Simulation summary

optB88-vdW//rev-vdW-DF2 gives the elementary step CCCC* → 2C2* on CoAl(110) (Al/Co-terminated) (remark: not checked against measurements; the program warned about an electronic state) an energy change of the surface reaction, each species adsorbed on its own of 0.23 eV.

scalar-relativistic r2SCAN gives an isolated pair of neutral Li and As atoms (lowest electronic state found, spin-unrestricted) a net unpaired electron count at an internuclear distance of 1.4 Å of 0.00, a net unpaired electron count at an internuclear distance of 1.5 Å of 2, a net unpaired electron count at an internuclear distance of 1.6 Å of 2, a net unpaired electron count at an internuclear distance of 1.8 Å of 2 and a net unpaired electron count at an internuclear distance of 2 Å of 2.

r2SCAN gives an In atom (neighbours O at 2.05, 2.06, 2.10 and 2.11 Å; nearest metal Zn at 3.07 Å; 2.53 Å from the defect) at an O vacancy (charge +2; the missing O was bonded to 1 In, 1 Ga and 1 Zn; nearest metals Ga at 2.1 Å, In at 2.5 Å, Zn at 2.5 Å, In at 3.3 Å and Ga at 3.4 Å) in InGaZnO₄ (amorphous, low density, 4.75 g/cm³) (remark: such values missed their lab check, which had only other elements; a learned potential made the glass; the sign means little, as η is near 1) a QCC C_Q for In-115 of 373 MHz and an asymmetry ηQ of the quadrupole coupling tensor of 1.

rev-vdW-DF2 with HSE06 band edges predicts that interstitial Zn in ferroelectric LiNbO3 (space group R3c) (with the pure elements as reservoirs) (remark: a lower state may be missing; the guest may have taken a host atom's site; not checked against measurements) has an energy of defect formation with the Fermi level at the gap centre of -1.15 eV and a thermodynamically stable charge state at EF = E_VBM + Eg/2 of 2 e.

r2SCAN gives Cl trapped at a vacancy of Al in PtAl2 (space group Fm-3m) (Cl next to 4 Pt and 6 Al, including the vacancy's formation, Cl taken from Cl2 gas, removed Al referred to the pure element) (remark: not checked against measurements) an E_sol (no ZPE) of 2.18 eV and a solution energy E_sol including zero-point energy of 2.19 eV.

HISS gives vacant O site near the boundary between non-crystalline HfO₂ and non-crystalline In₂O₃ (2.4 Å into the amorphous In2O3 from interface 1, total charge +2, reaction: H in the O vacancy + H on a nearby anion → the vacancy + H2) (remark: one path at one site in one model; an end point may not be fully relaxed; may include a change elsewhere in the stack; the reactants have a lower arrangement; not checked against measurements) a forward energy barrier of 1.45 eV and a reaction energy (negative = exothermic) of 1.04 eV.

rev-vdW-DF2 on r2SCAN+rVV10 geometries gives the reaction Si-Si + NH3 → Si-NH2 + H-Si of one molecule with one Si-Si bond in a-Si:H with 10 at.% H (H₁₂Si₁₀₈ model) (lowest of all such bonds tested) (remark: the same calculation in r2SCAN+rVV10 missed its lab check on reaction energies; a learned potential made the glass; some cells of the glass have a lower form; the energy may include a settling of the glass) a reaction energy relative to the gas-phase molecule and the pristine glass (negative = exothermic) of -1.41 eV.

RPBE//rev-vdW-DF2 gives SiF(ads) on Pt(111) (lateral cell area: 1.29 nm²) (remark: the surface itself rearranges; may be far too high, as forms that rebuild the surface were set aside) an integral formation energy per adsorbate at 7.8 nm⁻² coverage, vs. HF(g), SiH₄(g) and H₂(g) of -2.51 eV.

HSE06 gives silver atom replacing selenium in a free-standing 2H-WSe₂ monolayer (remark: such sites, shapes and spins missed their lab check) a M_tot (spin only, q = -1) of 2 μB, a d(Ag–W) to the nearest neighbour at q = -1 of 2.83 Å and a Bader (QTAIM) charge of the Ag atom, q = -1 of 0.03 e.

r2SCAN+rVV10 gives Hf(OtBu)4 adsorbed on bare TiN(100) (associative (non-dissociative) adsorption at 0.56 nm⁻²) a Bader net charge on the adsorbed molecule or its fragments of -0.58 e and a work function change upon adsorption of -0.78 eV.

scalar-relativistic r2SCAN gives the isolated neutral Mg–Rh diatomic system (lowest-energy electronic state found) an energy gap between the two lowest electronic configurations found at 1.8 Å of 0.61 eV, an energy gap between the two lowest electronic configurations found at 2 Å of 0.60 eV and an energy gap between the two lowest electronic configurations found at 2.2 Å of 0.56 eV.

HSE06 at r2SCAN's lattice predicts that a Si–vacancy defect pair (Si_Ge–V_Ge) in argutite (germanium dioxide) (charge -4, C1 but nearly Cs symmetry, local vibrational mode: the only one, mostly of atoms other than the defect's Si) (remark: its lab check passed, but had no case like this) has a harmonic wavenumber ν̃ of 984 cm^-1.

ωB97M-V//ωB97X-D3(BJ) predicts that the unimolecular decomposition of the isolated Cu(OH)₂ cation to Cu(OH) + OH⁺ (remark: not checked against measurements; the double hybrid and the other functionals disagree) has a 0 K dissociation energy of 5.66 eV.

r2SCAN gives Pca2₁ HfO₂ with 6.25% Sm on cation sites, compensated by vacancies on 1.56% of O sites (no applied stress, random alloy modelled by one Hf₃₀Sm₂O₆₃ SQS, single-domain, axis convention: 1 the longest axis, 3 parallel to P on the fluorite-referenced branch) (remark: not checked against measurements) a piezoelectric stress constant e33 of -1.34 C m⁻², a piezoelectric stress constant e31 of -1.74 C m⁻², a piezoelectric stress constant e32 of -1.48 C m⁻², a piezoelectric stress constant e15 of -0.30 C m⁻² and a piezoelectric stress constant e24 of 0.58 C m⁻².

RPBE//rev-vdW-DF2 predicts that the dissociation of adsorbed CH₃CH₂OH into adsorbed CH₂CH₂OH and H on Cu(111) (remark: the reactant is unbound in this method, so this means little) has an activation energy from the adsorbed reactant of 1.75 eV.

HSE06 on r2SCAN+rVV10 geometries predicts that polar orthorhombic (Pca21) Hf0.5Zr0.5O2 with Y on 6.25% of the cation sites and compensating vacancies on 1.56% of the O sites ((111) film at 0% biaxial strain, one quasi-random Hf15Zr15Y2O63 cell, uniform polarization reversal with oxygen crossing the cation planes, through Pbcm) (remark: not checked against measurements) has a ferroelectric switching energy barrier of 176.4 meV per formula unit.

r2SCAN-D4//ωB97X-D3(BJ) predicts that the gas-phase reaction e + V(NH₂)₂ → NH₂⁺ + V(NH₂) + 2e (remark: not checked against measurements) has a reaction threshold energy from thermochemistry at 0 K of 14.71 eV.

scalar-relativistic Hartree-Fock predicts that the isolated neutral K–Lu diatomic system (lowest state found, referenced to the free atoms) (remark: not checked against measurements) has a two-body interaction energy at 2.2 Å separation of 3.653 eV, a two-body interaction energy at 2.4 Å separation of 2.150 eV, a two-body interaction energy at 2.6 Å separation of 1.242 eV, a two-body interaction energy at 2.8 Å separation of 0.672 eV, a two-body interaction energy at 3 Å separation of 0.322 eV and a two-body interaction energy at 3.25 Å separation of 0.100 eV.

r2SCAN+rVV10 predicts that Hf₀.₅Zr₀.₅O₂ (Pca2₁) ((101) film, -2% biaxial strain, Hf₁₆Zr₁₆O₆₄ SQS cell, single domain, axis 1 = long axis, axis 3 ∥ P (fluorite reference)) (remark: not checked against measurements) has a C44 of 100 GPa, a C55 of 104 GPa and a C66 of 147 GPa.

RPBE//rev-vdW-DF2 gives CCC on the (211) surface of iridium (remark: the same calculation in rev-vdW-DF2 missed its lab check) a formation energy relative to CH₄(g) and H₂(g) of 5.48 eV.

r2SCAN on HSE06 geometries gives C on O's site next to Ga on Si's site in alpha-quartz SiO2 (space group P3221) (charge -1, spin 1, about C1 symmetry) (remark: such values missed their lab check; not corrected for spin contamination) a DSS of 24269 MHz and an unsigned ZFS E value (electron spin dipolar term only) of 382 MHz.

r2SCAN+rVV10 gives Pca2₁ Hf₀.₅Zr₀.₅O₂ with 6.25% Mg on cation sites, compensated by vacancies on 3.12% of O sites ((111) film, +2% biaxial strain, Hf₁₅Zr₁₅Mg₂O₆₂ SQS cell, single domain, axis 1 = long axis, axis 3 ∥ P (fluorite reference)) (remark: not checked against measurements) a C44 of 70 GPa, a C55 of 60 GPa and a C66 of 88 GPa.

r2SCAN+rVV10 gives wurtzite AlN with Sc on 33.3% of the cation sites, with the dopants filling adjacent basal planes in turn (stress-free, Al32Sc16N48 cell) an open-circuit longitudinal sound velocity along the c axis of 9.40 km s⁻¹.

r2SCAN predicts that an O atom (neighbours Ga at 1.90 Å (which has 4 O), In at 2.13 Å (4 O), Ga at 2.19 Å (5 O), In at 2.37 Å (6 O); 2.39 Å from the defect) at interstitial H (charge 0; as H on metal; nearest metals In at 2.3 Å, Ga at 2.3 Å, In at 2.4 Å, Ga at 2.4 Å and Ga at 2.9 Å) in non-crystalline In–Ga–Zn oxide with [In]:[Ga]:[Zn] = 2:2:1 (remark: a learned potential made the glass; this form is never the stable one in HSE06) has an isotropic hyperfine interaction constant of the ¹⁷O nucleus of -20.9 MHz, a principal ¹⁷O hyperfine coupling constant of smallest magnitude of -6.5 MHz, an intermediate-magnitude principal component of the oxygen-17 hyperfine interaction of -7.0 MHz and a principal value of A(¹⁷O) with the largest magnitude of -49.2 MHz.